Computed values

crystal; space group; method; formation energy [eV per atom]
Ti₂SbTe₂; R3̄m; r2SCAN+D3(BJ); -0.7